DFT results

r²SCAN+D3(BJ)-ATM gives ZrHf3S5Se3 (Cm, #8) an average volume per atom of 24 A^3/atom.
LDA gives Al3P2Sb (P3m1) an average volume per atom of 23 A^3/atom.
PET-MAD-S 1.6 (machine-learned potential) predicts that Zn2BeMgS4 (R3m, #160) (uniaxially strained by -2.4% along [1-100]) has an average volume per atom of 19 A^3/atom.
r2SCAN gives GaInN2 (P3m1) an average volume per atom of 14 A^3/atom.
PBEsol predicts that MoVN2 (P63/mmc, #194) (+1.6% equibiaxial strain in (0001)) has an average volume per atom of 9 A^3/atom.
r2SCAN predicts that B2 MgSc (Pm-3m) (-2% uniaxial strain along [110]) has an average volume per atom of 23 A^3/atom.
vdW-DF-cx predicts that manganous chloride (C2/m, #12) (uniaxially strained by -1% along [100]) has an average volume per atom of 21 A^3/atom.
PBE gives ScNb2AsS4 (P-3m1) an average volume per atom of 20 A^3/atom.